Calculations on Pb4ZnS2Te3 (R3m) with DFT-PBEsol yield a calculated smallest direct gap of 1.148 eV. With MACE-MPA-0+D3(BJ) (machine-learned potential), we obtain for CsLiCl2 (P4/nmm) a volume of 28.1 Å³/atom. With DFT (LDA), we obtain for ScSb₂Se₂S₂Br (C2/m) (+2% uniaxial strain along [010]) a calculated band gap of 1.04 eV. Calculations on HfPtGa₂ (Cmcm) with MACE-MPA-0 (machine-learned potential) yield an elastic Debye temperature of 279.6 K.